First-principles data

At the r2SCAN level, a neutral vacancy on the O sublattice (V_O) in Ca₃SiO (space group No. 74) (at the O-rich extreme) shows a formation energy without structural relaxation of 7.43 eV and a change in net magnetic moment of 0.0 μ_B.

At the r2SCAN level, a neutral vacancy on the P sublattice (V_P) in beta-zinc diphosphide (Wyckoff position 4e at (0.08, 0.74, 0.89), P-rich limit) shows a formation energy without structural relaxation of 3.13 eV.